DFT results

crystal & space group & functional & calculated band gap [eV] & experiment \\
\hline
BaLa11 & P-3m1 & PBEsol & 0.00 & - \\
triclinic Ag16Cd7PdGe8S32 & P1 & HSEsol & 1.07 & - \\
orthorhombic Rb2MgSe2 & Ibam & HSE06 & 3.24 & - \\
rhombohedral Rb3YIrO6 & R-3c & HSE06 & 2.20 & - \\
tetragonal YGeTe & P4/nmm & r²SCAN & 0.00 & - \\
monoclinic NbO2 & P21/c & G0W0 with spin-orbit coupling & 1.23 & NbO2 (I41/a): band gap 0.88 eV \\
Ba2FeWO6 & Fm-3m & r²SCAN & 0.00 & - \\
monoclinic BaCa11Si4Se10 & P21/m & r²SCANh & 1.30 & - \\